Calculated properties

compound  system  theory  remark  result
wurtzite GaN doped with 33.3% La on the cation sites  (0001) thin film under +1% biaxial strain, one quasirandom Ga32La16N48 supercell  r2SCAN+rVV10  not checked against measurements  electromechanical coupling kt² 4.1 %
gaseous WClBr  name: bromochlorotungsten  binary-encounter-Bethe (BEB) theory on Hartree-Fock orbitals with an ωB97M-V threshold  not checked against measurements; Hartree-Fock's electronic state may differ from DFT's; a ground state's spin is unsure  total electron-impact ionization cross section at 10 eV 0.169 Å²; total electron-impact ionization cross section at 12 eV 0.618 Å²; total electron-impact ionization cross section at 15 eV 2.46 Å²; total electron-impact ionization cross section at 20 eV 5.63 Å²; total electron-impact ionization cross section at 30 eV 9.28 Å²; total electron-impact ionization cross section at 50 eV 11.8 Å²